Compound  System  Functional  Remark  Energy (enthalpy) relative to AbBcBbA BcCaCcB stacking [meV per unit cell]
a parallel bilayer of WSi2N4 midway between AbBcBbA BcCaCcB and AbBcBbA CaAbAaC stacking  under a vertical pressure of 1 GPa, sites lettered from the bottom, anions in capitals  HSE06-D3(BJ) on r²SCAN+rVV10 geometries  not checked against measurements; sensitive to the layer spacing, which this method didn't relax  21.98